Ti₂NI (P-6m2, hexagonal); GGA-PBEsol; density of states within about 0.2 eV of the Fermi level 0.696 states/eV per atom; mean Fermi velocity 2.395 10⁵ m/s
AlMn₃C (Pm-3m, cubic), under 2.5 GPa pressure; RPBE; density of states within about 0.2 eV of the Fermi level 0.803 states/eV per atom; spin polarisation near the Fermi level -41.34 %; largest spin moment on one atom 1.406 μB; vs lab value: AlMn3C (perovskite type, Pm-3m) at ambient pressure: ordered moment = 1.25 μB (for Mn)